We ran r2SCAN meta-GGA on a Ga atom (bonded to 5 O; 2.94 Å from the defect) at an O vacancy holding one H (charge +1; as H on metal; the missing O was bonded to 3 In; nearest metals In at 1.9 Å, In at 2.2 Å, In at 2.3 Å, Ga at 2.9 Å and Ga at 3.5 Å) in amorphous InGaZnO4 (cooled at 3 K/ps) (remark: not checked against measurements; a learned potential made the glass; without the cell's charged background, about 0.2 eV higher per unit of positive charge; with the core hole its sign may differ) and found that its initial-state contribution to the Ga 1s binding energy shift from the average over Ga atoms in the defect-free film is 0.13 eV and its initial-state contribution to the Ga 1s binding energy shift, referenced to the same atom with no defect present is 0.25 eV.